Formula, Space group, System, Theory, "Average in-plane normal stress (+ tensile, − compressive) [GPa]"
GeSiO4, "I-4, #82", "(001) biaxial strain, ε = -2%", rigid-ion Morse (force field), -1.746